DFT results

[DFT (PBEsol)] TaSiAs (space group P4/nmm): average DOS within approximately ±0.2 eV of the Fermi level = 0.236 states/eV per atom
[DFT (PBE)] AlNb2 (space group P63/mmc): average DOS within approximately ±0.2 eV of the Fermi level = 0.737 states/eV per atom
[DFT-LDA] NiCoBaAs2 (space group I-4m2): average DOS within approximately ±0.2 eV of the Fermi level = 1.005 states/eV per atom, spin polarization ratio near the Fermi energy = -13.13 %, highest spin magnetic moment among all atomic sites = 0.383 μB
[DFT (PBE)] (010) MoW2 surface (space group Fmmm), 4.5 Å thin film: average DOS within approximately ±0.2 eV of the Fermi level = 0.965 states/eV per atom
[r2SCAN meta-GGA] (110) full-Heusler FeCo2Si surface, 7.8 Å thin film: average DOS within approximately ±0.2 eV of the Fermi level = 0.440 states/eV per atom, spin polarization ratio near the Fermi energy = -17.65 %, highest spin magnetic moment among all atomic sites = 3.139 μB
[DFT (PBEsol)] (010) beta-WP2 surface, 22.3 Å thin film: average DOS within approximately ±0.2 eV of the Fermi level = 0.287 states/eV per atom
[r2SCAN meta-GGA] (100) CuZrSiAs surface (space group P4/nmm), 7.3 Å thin film: average DOS within approximately ±0.2 eV of the Fermi level = 0.426 states/eV per atom
[WC] PdRh, (110)-oriented film, approx. thickness: 8 Å, orientation: {100} (parent cubic basis): average DOS within approximately ±0.2 eV of the Fermi level = 1.749 states/eV per atom
[DFT (PBEsol)] NbTiO4, (100)-oriented film, approximately 13 Å in thickness, {110}-oriented in the parent tetragonal frame, sulfur in place of the outermost oxygen: average DOS within approximately ±0.2 eV of the Fermi level = 0.501 states/eV per atom, spin polarization ratio near the Fermi energy = 12.18 %, highest spin magnetic moment among all atomic sites = 0.115 μB
[DFT-LDA] (110) CsCl-type RuTi surface, 6.5 Å thin film: average DOS within approximately ±0.2 eV of the Fermi level = 0.772 states/eV per atom
[AM05] (110) bcc Au surface, 11.7 Å thin film: average DOS within approximately ±0.2 eV of the Fermi level = 0.316 states/eV per atom
[r2SCAN meta-GGA] (010) NiPt5Si3 surface (space group Amm2), 11.3 Å thin film: average DOS within approximately ±0.2 eV of the Fermi level = 0.250 states/eV per atom